DFT results

Compound & Space group & Theory & Remark & ΔH$_{f}$ [eV atom⁻¹] \\
\hline
monoclinic gallium niobate & C2/m, monoclinic & MS-PBEl & doubtful: it includes the strain energy of another functional's geometry & -2.30 \\
tetragonal SnGeSi$_{4}$ & I-4m2, tetragonal & WC & - & 0.09 \\
monoclinic Cd$_{2}$Si$_{2}$AsSb$_{3}$ & C2, monoclinic & DFT-LDA & - & 0.05 \\
WMoSiGe3 & Cm & BEEF-vdW & doubtful: it includes the strain energy of another functional's geometry & -0.06 \\
tetragonal LaIr$_{5}$Al$_{2}$ & I4/mmm, tetragonal & optB88-vdW & doubtful: it includes the strain energy of another functional's geometry & -0.58 \\
hexagonal WCu & P6$_{3}$/mmc, hexagonal & DFT (PBEsol) & - & 1.17 \\
tetragonal BeZn$_{3}$O$_{4}$ & P-4m2, tetragonal & r2SCAN meta-GGA & - & -1.88 \\
tetragonal SrMgZn$_{5}$ & I-4m2, tetragonal & r2SCAN meta-GGA & - & -0.17 \\
hexagonal Hf$_{4}$InGaC$_{2}$ & P-6m2, hexagonal & HSE06 hybrid DFT & - & -0.84 \\
tetragonal YIrCoSi$_{2}$ & I-4m2, tetragonal & LAK & - & -0.90 \\
monoclinic SrBiBS$_{4}$ & C2/m, monoclinic & r2SCAN meta-GGA & - & -1.07 \\
monoclinic Sr$_{2}$SnF$_{8}$ & C2/m, monoclinic & DFT (PBEsol) & - & -3.31 \\
LaPdCu2 & R3m & SevenNet-l3i5 (machine-learned potential) & - & -0.42 \\
HfTiRuPtSb2 & Cc & DFT (PBEsol) & - & -0.78 \\
hexagonal Lu$_{4}$SnC$_{2}$Sb & P-6m2, hexagonal & HSE06 hybrid DFT & - & -0.75 \\
tetragonal Cs$_{2}$MgI$_{4}$ & I4/mmm, tetragonal & DFT-LDA & doubtful: it includes the strain energy of another functional's geometry & -1.64 \\
hexagonal Y$_{3}$IrNi$_{2}$Al$_{3}$ & P-62m, hexagonal & PET-OMat-S (machine-learned potential) & - & -0.70 \\
cubic WV & Pm-3m, cubic & vdW-DF2 & - & -0.08 \\
orthorhombic Mg$_{3}$MoW$_{2}$Rh$_{6}$ & Cmmm, orthorhombic & r2SCAN+rVV10 & doubtful: it includes the strain energy of another functional's geometry & -0.32 \\
cubic BeCd$_{3}$Te$_{4}$ & P-43m, cubic & r2SCAN meta-GGA & - & -0.51 \\
cubic LiTaIrAl & F-43m, cubic & PET-MAD-S 1.6 (machine-learned potential) & - & -0.65 \\
trigonal MgScTa & P3m1, trigonal & RPA@r2SCAN & - & 0.17 \\
AgNiSb2 & P-3m1 & vdW-DF-C09 & - & -0.01 \\
tetragonal CaMg$_{2}$NSb & P4/mmm, tetragonal & HSE06 hybrid DFT & - & -0.83 \\
orthorhombic Ni$_{4}$InSn$_{7}$ & Amm2, orthorhombic & r2SCAN+rVV10 & - & -0.10 \\
tetragonal CdMg$_{3}$O$_{4}$ & P-4m2, tetragonal & r2SCAN meta-GGA & - & -2.40 \\
Ag2AsS3 & Imm2 & DFT (PBEsol) & - & -0.09 \\
cubic RbCsS & F-43m, cubic & PET-MAD-S 1.6 (machine-learned potential) & - & -1.23 \\
hexagonal Ti$_{6}$ZnSb$_{2}$ & P-62m, hexagonal & optB86b-vdW & - & -0.37 \\
trigonal Pb$_{3}$S$_{2}$Te & P-3m1, trigonal & WC & doubtful: it includes the strain energy of another functional's geometry & -0.54 \\
Hg2Cd2S3Se & P3m1 & optB88-vdW & doubtful: it includes the strain energy of another functional's geometry & -0.50 \\
KGeH3 & R3m & r2SCAN meta-GGA & - & -0.13 \\